Computed values

Crystal & Symmetry & Case & Theory & Remark & Result \\
\hline
Pd3Al & P4/mbm & - & PBEsol & - & density of states N(E) averaged over approximately E$_F$ ± 0.4 eV 0.604 states/eV per atom \\
MnFe$_2$Ni$_3$ & Amm2 & (010) slab, 6.9 Å film & r2SCAN & - & total magnetic moment per atom 2.00 μB per atom \\
YAsTe & Pnma & (001) slab, 8.0 Å film & r2SCAN & - & surface energy σ 0.76 J/m2 \\
HfZrSSe$_3$ & P-3m1 & neutral S self-interstitial, 48-atom cell & DD-PBE0 & - & calculated largest gap near E$_F$ 0.831 eV; calculated energy separation between the highest filled and lowest empty states 0.831 eV \\
SrCaAg$_3$ & Cmcm & (010) slab, 13.9 Å film & PBEsol+D3(BJ) & - & vacuum work function 2.88 eV \\
Ru$_2$O$_5$ & C2/c & N-on-O substitution (site 3 of 3), 1 in 20 & mBEEF & - & density of states N(E) averaged over approximately E$_F$ ± 0.4 eV 0.597 states/eV per atom \\
SrZnOTe & Cmc21 & - & MACE-MPA-0+D3(BJ) (machine-learned potential) & without LO-TO splitting & top zone-centre optical mode 453 cm-1 \\
karelianite (vanadium sesquioxide) & - & (10-11) slab, 7.9 Å film & vdW-DF-cx & doubtful & density of states N(E) averaged over approximately E$_F$ ± 0.2 eV 0.520 states/eV per atom; spin polarization near the Fermi level 51.27 %; largest single-site spin moment (m$_{max}$) 1.836 Bohr magnetons \\
Hf$_2$PdAu$_3$ & P4mm & (110) slab, 9.9 Å film & HISS & - & calculated electronic band gap 0.00 eV \\
Y$_2$Pd$_2$In & P4/mbm & (100) slab, 11.5 Å film & HSE06 & doubtful: it includes the strain energy of another functional's geometry & surface energy σ 1.35 J/m2 \\
InAl$_3$P$_3$As & Cm & (010) slab, 9.9 Å film & PBEsol & - & E$_{vac}$ − E$_{VBM}$ 5.52 eV \\
MgAg$_2$SiTe$_4$ & I-42m & (100) slab, 9.4 Å film & HSE06 & doubtful: the cells may differ in a second way, such as a distortion that only some of them made, so their differences needn't come from the stated change & calculated electronic band gap 1.28 eV \\
Ta$_4$Ga$_2$C & - & film, in (100) orientation,, about 7 Å thick (on the ordered crystal's own axes) & r2SCAN & - & vacuum work function 4.41 eV \\
ZrV$_2$O$_7$ (zirconium vanadate) & Pa-3 & - & MS1 & doubtful: it includes the strain energy of another functional's geometry & ΔH$_f$ -2.79 eV per atom \\
TaCo$_6$Si$_6$ & P6/mmm & - & PET-OMat-S (machine-learned potential) & - & volume 11.8 Å³ per atom \\
Ni$_2$In$_2$Bi & P3m1 & neutral Ni-on-Bi antisite defect, 30-atom cell & PBEsol & - & density of states N(E) averaged over approximately E$_F$ ± 0.4 eV 0.504 states/eV per atom \\
V3WRu2 & Cmmm & (010) surface, 6.4 Å film & HSEsol & - & vacuum work function 4.97 eV \\
Hf$_5$NbN$_6$ & R32 & - & r2SCAN & - & density of states N(E) averaged over approximately E$_F$ ± 0.4 eV 0.277 states/eV per atom \\
Ag$_2$HgGeS$_2$Se$_2$ & Fmm2 & - & PET-MAD-S 1.6 (machine-learned potential) & - & volume 24.9 Å³ per atom \\
Sn$_2$SiSeS$_3$ & Cm & - & HSE06 & - & theoretical density 3.608 g/cc; ⟨d$_{NN}$⟩ 2.292 Å; lattice parameter along the a axis 9.749 Å; lattice constant b 7.699 Å; lattice parameter c 6.246 Å; lattice angle β of the conventional cell 120.1 degrees \\
Ca$_2$Ir$_2$Al$_3$ & C2/m & neutral Ir-on-Al antisite defect (next to 3 Al and 3 Ir), 28-atom cell & PBEsol & - & density of states N(E) averaged over approximately E$_F$ ± 0.4 eV 0.519 states/eV per atom \\
Al$_5$As$_4$Sb & Cm & Ge-on-As substitution (site 2 of 2), 1 in 12 & HSE06 & doubtful: it includes the strain energy of another functional's geometry & substitution energy E$_{sub}$ 2.30 eV \\
Ca4IrO6 & R-3c & P substituting for O, 8.33% P & r2SCAN & - & total spin magnetic moment of the cell 1 Bohr magnetons; largest single-site spin moment (m$_{max}$) 0.241 Bohr magnetons \\
CoNi$_3$Cu$_4$ & Fmm2 & - & r2SCAN & - & volume 11.1 Å³ per atom \\